Simulation summary

[r²SCAN] amorphous InGaZnO4 of low density (4.75 g/cm³), O atom (bonded to 1 In, 1 Ga and 2 Zn; 3.39 Å from the defect) at interstitial H (charge +1; as a hydroxyl; nearest metals Zn at 2.3 Å, Zn at 2.4 Å, In at 2.6 Å, Zn at 2.7 Å and Ga at 2.9 Å) (remark: not checked against measurements; a learned potential made the glass; without the cell's charged background, about 0.2 eV higher per unit of positive charge; with the core hole its sign may differ): initial-state O 1s core-level shift (CLS) from the mean O binding energy in the defect-free film = -0.38 eV, O 1s BE shift (initial state only, same atom, defective minus pristine) = 0.10 eV